Simulation summary

crystal, symmetry, case, method, calculated band gap [eV], expt.
tetragonal SnS2(110), "I-42d, tetragonal", slab thickness = 6.5 Å, PBE0@PBE, 3.43, "bulk SnS2 (P-3m1): band gap = 2.2 eV (298 K, direct)"
rhombohedral AlBNAs(11-20), "R3m, rhombohedral", slab thickness = 9.8 Å, PBEsol, 0.64, -